- Sr3Zn3Ga2 (Cmcm): r2SCAN meta-GGA mean Bader basin volume (Sr) 21.3 Å³, mean Bader basin volume (Zn) 27.6 Å³, mean Bader basin volume (Ga) 28.2 Å³
- VOTe (Pmmn): r2SCAN+rVV10 mean Bader basin volume (V) 9.2 Å³, mean Bader basin volume (O) 9.5 Å³, mean Bader basin volume (Te) 33.9 Å³
- FeGeSr (P4/nmm): r2SCAN meta-GGA mean Bader basin volume (Sr) 21.1 Å³, mean Bader basin volume (Fe) 15.3 Å³, mean Bader basin volume (Ge) 31.8 Å³
- Au3CsS2 (P-3m1): r2SCAN+rVV10 mean Bader basin volume (Cs) 36.5 Å³, mean Bader basin volume (Au) 27.5 Å³, mean Bader basin volume (S) 23.9 Å³